First-principles data

HSE06-D3(BJ)//r2SCAN+rVV10 predicts that the reaction O-SiH2(NHtBu)* + iPrOH → O-SiH2(OiPr)* + tBuNH2 (co-reactant's ligand exchange; following O-H* + SiH2(NHtBu)2 → O-SiH2(NHtBu)* + tBuNH2; the grafted Si is bonded to one O of the surface) on low-cristobalite SiO$_{2}$(101) carrying 4.9 single (Q³) SiOH groups per 100 Å² (simulation cell of area 1.63 nm²) has a vacuum-referenced LUMO level of the slab after the step and desorption of any gaseous product of -0.84 eV.

HSE06-D3(BJ)//r2SCAN+rVV10 gives the etch step (*Si)3Si(CH3) + HF(g) + HF(g) → (*Si)3SiF + CH4(g) + HF(g) (HF replacing CH3, with a second HF as the proton's relay) on Si(111), with one CH3 on each top Si atom (1.15 nm² cell) (remark: its k-points omit Γ, so the gap may be too wide) an E$_{LUMO}$ − E$_{vac}$ of the slab (after the step, any gaseous product desorbed) of -2.78 eV.

HSE06-D3(BJ)//r2SCAN+rVV10 predicts that the reaction N-Ti(NH2)(NMe2)2* + NH3 → N-Ti(NH2)2(NMe2)* + HNMe2 (co-reactant's ligand exchange; following N-H* + Ti(NMe2)4 → N-Ti(NMe2)3* + HNMe2 and then N-Ti(NMe2)3* + NH3 → N-Ti(NH2)(NMe2)2* + HNMe2; the grafted Ti is bonded to one NH of the surface) on β-Si3N4(0001) with 6.0 NH2 and 6.0 NH per nm² (1.50 nm² cell) has a vacuum-referenced LUMO level of the slab after the step and desorption of any gaseous product of -0.94 eV.